amorphous Ga-Zn-O with Ga:Zn = 1:2, O atom (bonded to 1 Ga and 2 Zn; to 1 Ga and 3 Zn without the defect; 3.22 Å from the defect) at an O vacancy holding two H (charge +2; as one H on metal and a hydroxyl; the missing O was bonded to 4 Zn; nearest metals Zn at 1.8 Å, Zn at 1.9 Å, Zn at 2.1 Å, Zn at 2.4 Å and Zn at 3.4 Å) | r²SCAN (remark: not checked against measurements; a learned potential made the glass; without the cell's charged background, about 0.2 eV higher per unit of positive charge; with the core hole its sign may differ) | initial-state O 1s binding-energy shift (relative to its element's mean in the defect-free film): -0.09 eV | initial-state O 1s binding-energy shift (relative to the same atom without the defect): -0.20 eV
amorphous InGaZnO_x (In/Ga/Zn molar ratio 3/2/1), O atom (bonded to 2 In, 1 Ga and 1 Zn; 3.52 Å from the defect) at interstitial H (charge +1; as a hydroxyl; nearest metals In at 2.5 Å, Zn at 2.5 Å, Zn at 2.8 Å, In at 2.9 Å and In at 3.0 Å) | r²SCAN (remark: not checked against measurements; a learned potential made the glass; without the cell's charged background, about 0.2 eV higher per unit of positive charge; with the core hole its sign may differ) | initial-state O 1s binding-energy shift (relative to its element's mean in the defect-free film): 0.37 eV | initial-state O 1s binding-energy shift (relative to the same atom without the defect): -0.01 eV
amorphous In-Zn-O with In:Zn = 1:2, O atom (bonded to 1 In and 2 Zn; to 1 In and 3 Zn without the defect; 3.06 Å from the defect) at an O vacancy holding one H (charge -1; as H on metal; the missing O was bonded to 4 Zn; nearest metals Zn at 1.7 Å, Zn at 1.7 Å, Zn at 1.9 Å, Zn at 2.3 Å and Zn at 3.2 Å) | r²SCAN (remark: not checked against measurements; a learned potential made the glass; it may ionize in a larger cell; metals trap two of the electrons, and in HSE06 such forms are almost never as stable as charge +1; without the cell's charged background, about 0.2 eV higher per unit of positive charge; with the core hole its sign may differ) | initial-state O 1s binding-energy shift (relative to its element's mean in the defect-free film): -0.42 eV | initial-state O 1s binding-energy shift (relative to the same atom without the defect): -0.10 eV
low-density non-crystalline InGaZnO4 (mass density 4.75 g/cm³), O atom (bonded to 1 In and 3 Zn; 3.51 Å from the defect) at an O vacancy holding one H (charge -1; as H on metal; the missing O was bonded to 3 In; nearest metals In at 1.7 Å, In at 1.7 Å, In at 2.2 Å, Zn at 3.1 Å and Zn at 3.3 Å) | r²SCAN (remark: not checked against measurements; a learned potential made the glass; it may ionize in a larger cell; metals trap two of the electrons, and in HSE06 such forms are almost never as stable as charge +1; without the cell's charged background, about 0.2 eV higher per unit of positive charge; with the core hole its sign may differ) | initial-state O 1s binding-energy shift (relative to its element's mean in the defect-free film): 0.00 eV | initial-state O 1s binding-energy shift (relative to the same atom without the defect): -0.21 eV
amorphous Ga-Zn-O with Ga:Zn = 1:1, O atom (bonded to 2 Ga and 1 Zn; 2.53 Å from the defect) at an O vacancy holding two H (charge 0; as two H on metals; the missing O was bonded to 2 Ga and 1 Zn; nearest metals Ga at 1.8 Å, Ga at 1.9 Å, Zn at 2.4 Å, Zn at 2.6 Å and Ga at 3.4 Å) | r²SCAN (remark: not checked against measurements; a learned potential made the glass; includes a lasting rearrangement of the glass; with the core hole its sign may differ) | initial-state O 1s binding-energy shift (relative to its element's mean in the defect-free film): 0.04 eV | initial-state O 1s binding-energy shift (relative to the same atom without the defect): -0.03 eV
amorphous Ga-Zn oxide (Ga:Zn = 2:1), O atom (bonded to 2 Ga and 1 Zn; 3.34 Å from the defect) at interstitial H (charge -1; as H on metal; nearest metals Ga at 1.6 Å, Zn at 2.1 Å, Zn at 2.8 Å, Ga at 2.9 Å and Zn at 3.5 Å) | r²SCAN (remark: not checked against measurements; a learned potential made the glass; usually not the lowest form at this charge; includes a lasting rearrangement of the glass; without the cell's charged background, about 0.2 eV higher per unit of positive charge; with the core hole its sign may differ) | initial-state O 1s binding-energy shift (relative to its element's mean in the defect-free film): -0.54 eV | initial-state O 1s binding-energy shift (relative to the same atom without the defect): -0.04 eV
amorphous Ga2O3, O atom (bonded to 3 Ga; 3.69 Å from the defect) at an O vacancy (charge +2; the missing O was bonded to 2 Ga; nearest metals Ga at 2.5 Å, Ga at 2.9 Å, Ga at 3.2 Å, Ga at 3.4 Å and Ga at 3.6 Å) | r²SCAN (remark: not checked against measurements; a learned potential made the glass; includes a lasting rearrangement of the glass; without the cell's charged background, about 0.2 eV higher per unit of positive charge; with the core hole its sign may differ) | initial-state O 1s binding-energy shift (relative to its element's mean in the defect-free film): 0.46 eV | initial-state O 1s binding-energy shift (relative to the same atom without the defect): 0.17 eV
amorphous InGaZnO_x (In/Ga/Zn molar ratio 1/1/2), O atom (bonded to 1 In and 2 Zn; to 2 In and 1 Zn without the defect; 3.78 Å from the defect) at interstitial H (charge +1; as a hydroxyl; nearest metals Zn at 2.4 Å, Zn at 2.4 Å, Zn at 2.5 Å, In at 2.7 Å and Zn at 2.8 Å) | r²SCAN (remark: not checked against measurements; a learned potential made the glass; includes a lasting rearrangement of the glass; without the cell's charged background, about 0.2 eV higher per unit of positive charge; with the core hole its sign may differ) | initial-state O 1s binding-energy shift (relative to its element's mean in the defect-free film): -0.85 eV | initial-state O 1s binding-energy shift (relative to the same atom without the defect): -0.01 eV
amorphous In-Ga-O with In:Ga = 3:1, O atom (bonded to 3 In and 1 Ga; 3.91 Å from the defect) at interstitial H (charge +1; as a hydroxyl; nearest metals In at 2.6 Å, Ga at 2.6 Å, Ga at 2.7 Å, In at 2.9 Å and In at 2.9 Å) | r²SCAN (remark: not checked against measurements; a learned potential made the glass; without the cell's charged background, about 0.2 eV higher per unit of positive charge; with the core hole its sign may differ) | initial-state O 1s binding-energy shift (relative to its element's mean in the defect-free film): -0.14 eV | initial-state O 1s binding-energy shift (relative to the same atom without the defect): 0.11 eV
amorphous In-Zn oxide (In:Zn = 5:1), O atom (bonded to 2 In and 2 Zn; to 3 In and 1 Zn without the defect; 3.84 Å from the defect) at an O vacancy holding one H (charge -1; as H on metal; the missing O was bonded to 4 In; nearest metals In at 2.0 Å, In at 2.2 Å, In at 2.3 Å, In at 2.4 Å and Zn at 3.3 Å) | r²SCAN (remark: not checked against measurements; a learned potential made the glass; it may ionize in a larger cell; metals trap two of the electrons, and in HSE06 such forms are almost never as stable as charge +1; without the cell's charged background, about 0.2 eV higher per unit of positive charge; with the core hole its sign may differ) | initial-state O 1s binding-energy shift (relative to its element's mean in the defect-free film): -0.46 eV | initial-state O 1s binding-energy shift (relative to the same atom without the defect): -0.31 eV
amorphous In-Ga-O with In:Ga = 1:1, O atom (bonded to 1 In and 2 Ga; 2.70 Å from the defect) at an O vacancy holding one H (charge -1; as H on metal; the missing O was bonded to 1 In and 2 Ga; nearest metals Ga at 2.0 Å, Ga at 2.2 Å, In at 2.3 Å, In at 2.8 Å and In at 3.5 Å) | r²SCAN (remark: not checked against measurements; a learned potential made the glass; metals trap two of the electrons, and in HSE06 such forms are almost never as stable as charge +1; includes a lasting rearrangement of the glass; without the cell's charged background, about 0.2 eV higher per unit of positive charge; with the core hole its sign may differ) | initial-state O 1s binding-energy shift (relative to its element's mean in the defect-free film): -0.47 eV | initial-state O 1s binding-energy shift (relative to the same atom without the defect): 0.01 eV
amorphous InGaZnO_x (In/Ga/Zn molar ratio 2/1/3), O atom (bonded to 2 In and 2 Zn; 3.80 Å from the defect) at interstitial H (charge -1; as H on metal; nearest metals Zn at 1.6 Å, Zn at 1.7 Å, Ga at 2.5 Å, Zn at 2.5 Å and Ga at 3.0 Å) | r²SCAN (remark: not checked against measurements; a learned potential made the glass; usually not the lowest form at this charge; without the cell's charged background, about 0.2 eV higher per unit of positive charge; with the core hole its sign may differ) | initial-state O 1s binding-energy shift (relative to its element's mean in the defect-free film): -0.15 eV | initial-state O 1s binding-energy shift (relative to the same atom without the defect): 0.06 eV
amorphous Ga-Zn-O with Ga:Zn = 5:1, O atom (neighbours Ga at 1.86 Å (which has 4 O), Ga at 1.91 Å (4 O), Ga at 2.06 Å (5 O); 1.6 Å from the defect) at an O vacancy (charge +2; the missing O was bonded to 2 Ga and 1 Zn; nearest metals Ga at 2.0 Å, Ga at 2.1 Å, Zn at 2.5 Å, Ga at 3.6 Å and Zn at 3.7 Å) | r²SCAN (remark: not checked against measurements; a learned potential made the glass; without the cell's charged background, about 0.2 eV higher per unit of positive charge; with the core hole its sign may differ) | initial-state O 1s binding-energy shift (relative to its element's mean in the defect-free film): 0.87 eV | initial-state O 1s binding-energy shift (relative to the same atom without the defect): 1.32 eV
amorphous In-Ga-O with In:Ga = 1:5, O atom (bonded to 1 In and 2 Ga; 3.82 Å from the defect) at interstitial H (charge -1; as H on metal; nearest metals Ga at 1.6 Å, In at 2.0 Å, In at 3.3 Å, Ga at 3.4 Å and Ga at 3.5 Å) | r²SCAN (remark: not checked against measurements; a learned potential made the glass; usually not the lowest form at this charge; without the cell's charged background, about 0.2 eV higher per unit of positive charge; with the core hole its sign may differ) | initial-state O 1s binding-energy shift (relative to its element's mean in the defect-free film): -0.81 eV | initial-state O 1s binding-energy shift (relative to the same atom without the defect): 0.05 eV
amorphous In-Ga-Zn oxide (In:Ga:Zn = 5:1:6), O atom (bonded to 2 In, 1 Ga and 1 Zn; 2.40 Å from the defect) at an O vacancy holding one H (charge -1; as H on metal; the missing O was bonded to 3 In and 1 Ga; nearest metals In at 2.2 Å, In at 2.6 Å, Ga at 2.7 Å, In at 2.8 Å and In at 3.3 Å) | r²SCAN (remark: not checked against measurements; a learned potential made the glass; it may ionize in a larger cell; metals trap two of the electrons, and in HSE06 such forms are almost never as stable as charge +1; without the cell's charged background, about 0.2 eV higher per unit of positive charge; with the core hole its sign may differ) | initial-state O 1s binding-energy shift (relative to its element's mean in the defect-free film): -0.25 eV | initial-state O 1s binding-energy shift (relative to the same atom without the defect): -0.22 eV
amorphous In-Ga-Zn oxide (In:Ga:Zn = 5:1:3), O atom (bonded to 2 In and 2 Zn; 3.40 Å from the defect) at interstitial H (charge +1; as a hydroxyl; nearest metals Zn at 2.6 Å, In at 2.6 Å, In at 2.7 Å, In at 2.7 Å and In at 2.8 Å) | r²SCAN (remark: not checked against measurements; a learned potential made the glass; without the cell's charged background, about 0.2 eV higher per unit of positive charge; with the core hole its sign may differ) | initial-state O 1s binding-energy shift (relative to its element's mean in the defect-free film): 0.67 eV | initial-state O 1s binding-energy shift (relative to the same atom without the defect): 0.05 eV
amorphous In-Zn oxide (In:Zn = 1:1), O atom (bonded to 3 In and 1 Zn; 3.93 Å from the defect) at interstitial H (charge -1; as H on metal; nearest metals In at 1.8 Å, In at 1.9 Å, Zn at 2.9 Å, Zn at 3.0 Å and Zn at 3.2 Å) | r²SCAN (remark: not checked against measurements; a learned potential made the glass; usually not the lowest form at this charge; without the cell's charged background, about 0.2 eV higher per unit of positive charge; with the core hole its sign may differ) | initial-state O 1s binding-energy shift (relative to its element's mean in the defect-free film): 0.14 eV | initial-state O 1s binding-energy shift (relative to the same atom without the defect): -0.12 eV
amorphous In-Zn-O with In:Zn = 2:1, O atom (bonded to 4 In; 3.26 Å from the defect) at interstitial H (charge -1; as H on metal; nearest metals In at 1.8 Å, In at 1.9 Å, Zn at 2.6 Å, In at 3.2 Å and Zn at 3.5 Å) | r²SCAN (remark: not checked against measurements; a learned potential made the glass; usually not the lowest form at this charge; without the cell's charged background, about 0.2 eV higher per unit of positive charge; with the core hole its sign may differ) | initial-state O 1s binding-energy shift (relative to its element's mean in the defect-free film): -0.36 eV | initial-state O 1s binding-energy shift (relative to the same atom without the defect): -0.09 eV
amorphous InGaZnO_x (In/Ga/Zn molar ratio 1/3/6), O atom (bonded to 1 Ga and 2 Zn; 2.86 Å from the defect) at two interstitial H from a split H2 (charge 0; as one H on metal and a hydroxyl; the metals nearest to either H are Zn at 1.7 Å, Zn at 1.8 Å, Ga at 2.3 Å, Zn at 2.5 Å and In at 2.7 Å) | r²SCAN (remark: not checked against measurements; a learned potential made the glass; with the core hole its sign may differ) | initial-state O 1s binding-energy shift (relative to its element's mean in the defect-free film): -0.49 eV | initial-state O 1s binding-energy shift (relative to the same atom without the defect): 0.34 eV
amorphous In-Zn oxide (In:Zn = 1:5), O atom (bonded to 2 In and 1 Zn; 3.28 Å from the defect) at interstitial H (charge -1; as H on metal; nearest metals Zn at 1.7 Å, Zn at 1.7 Å, Zn at 2.9 Å, Zn at 3.1 Å and Zn at 3.2 Å) | r²SCAN (remark: not checked against measurements; a learned potential made the glass; usually not the lowest form at this charge; without the cell's charged background, about 0.2 eV higher per unit of positive charge; with the core hole its sign may differ) | initial-state O 1s binding-energy shift (relative to its element's mean in the defect-free film): -0.43 eV | initial-state O 1s binding-energy shift (relative to the same atom without the defect): -0.14 eV
amorphous InGaZnO_x (In/Ga/Zn molar ratio 1/4/1), O atom (bonded to 1 In, 1 Ga and 1 Zn; 3.71 Å from the defect) at interstitial H (charge -1; as a hydroxyl; nearest metals Ga at 2.5 Å, Ga at 2.7 Å, In at 2.7 Å, In at 2.7 Å and Zn at 2.8 Å) | r²SCAN (remark: not checked against measurements; a learned potential made the glass; metals trap two of the electrons, and in HSE06 such forms are almost never as stable as charge +1; includes a lasting rearrangement of the glass; without the cell's charged background, about 0.2 eV higher per unit of positive charge; with the core hole its sign may differ) | initial-state O 1s binding-energy shift (relative to its element's mean in the defect-free film): -0.17 eV | initial-state O 1s binding-energy shift (relative to the same atom without the defect): -0.10 eV
amorphous In-Ga-O with In:Ga = 1:2, O atom (bonded to 1 In and 3 Ga; 2.83 Å from the defect) at an O vacancy holding one H (charge +1; as H on metal; the missing O was bonded to 2 In and 1 Ga; nearest metals Ga at 1.9 Å, In at 2.7 Å, Ga at 3.0 Å, Ga at 3.2 Å and In at 3.2 Å) | r²SCAN (remark: not checked against measurements; a learned potential made the glass; without the cell's charged background, about 0.2 eV higher per unit of positive charge; with the core hole its sign may differ) | initial-state O 1s binding-energy shift (relative to its element's mean in the defect-free film): -0.05 eV | initial-state O 1s binding-energy shift (relative to the same atom without the defect): -0.04 eV
amorphous In-Ga-Zn oxide (In:Ga:Zn = 4:1:1), O atom (bonded to 2 In and 1 Ga; 1.79 Å from the defect) at interstitial H (charge -1; as a hydroxyl; nearest metals In at 2.6 Å, In at 2.6 Å, In at 2.7 Å, Ga at 3.1 Å and In at 3.1 Å) | r²SCAN (remark: not checked against measurements; a learned potential made the glass; metals trap two of the electrons, and in HSE06 such forms are almost never as stable as charge +1; includes a lasting rearrangement of the glass; without the cell's charged background, about 0.2 eV higher per unit of positive charge; with the core hole its sign may differ) | initial-state O 1s binding-energy shift (relative to its element's mean in the defect-free film): -0.07 eV | initial-state O 1s binding-energy shift (relative to the same atom without the defect): -0.42 eV
amorphous In-Ga-Zn oxide (In:Ga:Zn = 3:1:1), O atom (bonded to 3 In and 1 Zn; 3.81 Å from the defect) at interstitial H (charge -1; as a hydroxyl; nearest metals In at 2.4 Å, In at 2.7 Å, In at 2.7 Å, In at 3.0 Å and Ga at 3.2 Å) | r²SCAN (remark: not checked against measurements; a learned potential made the glass; the structure isn't a minimum in HSE06; it may ionize in a larger cell; metals trap two of the electrons, and in HSE06 such forms are almost never as stable as charge +1; without the cell's charged background, about 0.2 eV higher per unit of positive charge; with the core hole its sign may differ) | initial-state O 1s binding-energy shift (relative to its element's mean in the defect-free film): 0.34 eV | initial-state O 1s binding-energy shift (relative to the same atom without the defect): -0.04 eV